Simulation summary

| crystal | symmetry | functional | result |
|---|---|---|---|
| Ba2PaPuO6 | P21/c | r2SCAN+U | enthalpy of formation -3.60 eV atom⁻¹ |
| Li5Ni4AlO10 | P1 | r2SCAN+U | NN Al–O separation 1.87 angstrom; NN Ni–O separation 1.89 angstrom; NN Li–O separation 2.01 angstrom |
| Ba₃AuIn | Fmmm | r2SCAN meta-GGA | DOS(EF) 0.72 per eV per atom |
| Ce3Pt5Si | Imma | r2SCAN meta-GGA | 5d-projected electron count per Ce site in the occupied bands 2.3; EF-referenced center of mass of the occupied Ce 5d partial DOS -2.98 eV; 4f-projected electron count per Ce site in the occupied bands 1.1; EF-referenced center of mass of the occupied Ce 4f partial DOS -0.60 eV; 5d-projected electron count per Pt site in the occupied bands 8.9; EF-referenced center of mass of the occupied Pt 5d partial DOS -3.45 eV |